compound  system  theory  remark  result
N2 adsorbed on TiN(111) whose next N layer is made up entirely of O, with one H per three O, attached to O  not dissociated, surface concentration 1.08E14 cm-2  r2SCAN+rVV10  an idealized termination  deformation energy of the substrate 0.00 eV; deformation energy of the adsorbate 0.00 eV; interaction energy of adsorbate and substrate frozen in their adsorbed geometries -0.19 eV; nonlocal correlation contribution to the adsorption energy (dispersion) -0.10 eV; ΔE_ZPE on adsorption 0.02 eV; maximum harmonic frequency of the adsorbate 2432 cm-1
SiHF* → SiH* + F* on the Si-terminated Mo5Si3(110) surface  -  harmonic transition-state theory on r2SCAN+rVV10//rev-vdW-DF2  the same calculation in rev-vdW-DF2 missed its lab check on barriers  log10 of the forward rate constant in s⁻¹ at 200 °C 3.2; log10 of the forward rate constant in s⁻¹ at 300 °C 4.7; log10 of the forward rate constant in s⁻¹ at 400 °C 5.9; log10(k_rev/s⁻¹) at 300 °C, per site at unit coverages 7.1
amorphous Si3N4 with 4.3×10¹⁴ cm⁻² NH2 and 4.3×10¹⁴ cm⁻² NH  reaction [C2H2N3]* + HfCl4 → Cl* + [C2H2N3]HfCl3 at a full inhibitor layer of 1,2,4-triazole (bound by triazole + NH2* → C2H2N3* + NH3; 3.4 per nm²), in-plane cell area 1.16 nm²  HSE06-D3(BJ)//r2SCAN+rVV10  not checked against measurements; its edge-sharing tetrahedra may be unusually reactive; one patch of a glass that a learned potential made; the slab has a lower form  transition-state energy referenced to the reactants at infinite separation 0.59 eV; activation energy from the adsorbed state 2.19 eV; reaction energy from the separated reactants to the adsorbed products -0.78 eV; reaction energy including product desorption, relative to the separated reactants 0.16 eV
amorphous In-Ga-Zn oxide (In:Ga:Zn = 2:1:1)  Zn atom (bonded to 4 O; 3.08 Å from the defect) at an O vacancy (charge +2; the missing O was bonded to 1 In and 2 Ga; nearest metals In at 2.0 Å, Ga at 2.6 Å, Ga at 2.7 Å, Zn at 3.1 Å and Zn at 3.3 Å)  HSE06 on r2SCAN geometries  such values missed their lab check; a learned potential made the glass  zinc-67 quadrupolar coupling C_Q 23.1 MHz
gas-phase dissociation Ru(dmae)⁺ → Ru⁺ + dmae  dmae: 2-dimethylaminoethoxo  ωB97M-V//ωB97X-D3(BJ)  not checked against measurements; an atom's spin-orbit lowering may be too small  dissociation energy D_0 4.57 eV
lone Cu adatom on two epitaxial Ti monolayers strained to the in-plane lattice of the underlying Ta(110)  -  DFT (PBEsol)  the added element's arrangement is assumed  shortest interatomic distance to Ti at the equilibrium adsorption site (lowest in energy) 2.51 Å; vertical distance above the outermost atom of the clean surface, at the minimum-energy site 1.77 Å; net atomic charge from Bader analysis at the most stable site -0.72 e; magnitude of the Hirshfeld atomic spin population N↑ − N↓ of the adatom at the minimum-energy site 0.00 μB
gaseous MoO(OMe)2⁻  doublet, anion of: dimethoxooxomolybdenum  r2SCAN-D4//ωB97X-D3(BJ)  -  quartet-state electronic energy with respect to the doublet state 0.19 eV
m-hafnium oxide  nearest-neighbor H_i–S_O pair, charge -1, at a 3-fold site of O, C1 symmetry, atom: the defect's H, with 2 Hf and 2 O as neighbours  DFT (r2SCAN)  -  on-site force constant along the stiffest axis (all other atoms fixed) 9.51 eV/Å²; on-site IFC (intermediate axis, other atoms fixed) 5.27 eV/Å²; lowest eigenvalue of the single-atom Hessian (all other atoms frozen) 3.03 eV/Å²; harmonic zero-point energy difference (H minus D) 66 meV
V_O near the a-Al2O3/a-In3GaZn2O8 interface  d = 2.1 Å from interface 2 into a-Al2O3, local coordination 2 × Al  hybrid DFT (HSE06)  one site in one model; one charge is only metastable; not converged with the cell's size; a lower structure may be missing; this method missed its lab check  Fermi level above the amorphous Al2O3 VBM at which charge states +2 and 0 have equal formation energy 3.57 eV; CTL (+2/0) depth below the a-Al2O3 CBM 1.87 eV
low-density non-crystalline InGaZnO4 (mass density 5.24 g/cm³)  Zn atom (bonded to 4 O; 3.35 Å from the defect) at an O vacancy (charge +2; the missing O was bonded to 1 In, 1 Ga and 1 Zn; nearest metals Zn at 2.2 Å, Ga at 3.0 Å, Zn at 3.4 Å, In at 3.4 Å and Zn at 3.4 Å)  DFT (r2SCAN)  such values missed their lab check; a learned potential made the glass; the structure isn't a minimum in HSE06; includes a lasting rearrangement of the glass  zinc-67 quadrupolar coupling C_Q 21.7 MHz; asymmetry parameter η of the electric field gradient tensor 0.40
the gas-phase dissociative electron attachment e⁻ + C2F6 → C2F5 + F⁻  parent molecule: hexafluoroethane  ωB97M-V//ωB97X-D3(BJ)  not checked against measurements  thermochemical onset at 0 K 2.04 eV
SiH2I2/hydroxylated bixbyite Y2O3(111), bridging OH density 3.1 nm⁻²  not dissociated, surface concentration 0.52E14 cm-2  RPBE-D3//r2SCAN+rVV10  not checked against measurements; at best metastable, as a reacted form is lower in r2SCAN+rVV10  electronic adsorption energy ΔE_ads, exothermic negative -1.46 eV